Computed values

Compound	Symmetry	Method	Remark	Result
Mn4ZnC2	Pnma	r²SCAN	-	formation energy -0.04 eV atom⁻¹
SrCaInTaO6	Pc	r²SCAN	-	bulk modulus 162 GPa
Zn23GaCr7TaN32	Cm	r²SCAN	-	net magnetic moment μ 0.00 μB/atom
GdAg14Cd6InSn6Te14Se14	P1	r2SCAN+rVV10	the magnetic order is undecided	net magnetic moment μ 0.12 μB/atom
Ti3Te2O12	P-31c	r²SCAN	-	net magnetic moment μ 0.00 μB/atom
CaLa7Bi7TeO32	P1	r²SCAN	-	bulk modulus 117 GPa
Gd2MgHfO6	Ibca	HSE06, on the structure from r2SCAN	-	high-frequency dielectric constant 3.65
Sr15Ti16N32	P4mm	GGA-PBEsol	-	bulk modulus 126 GPa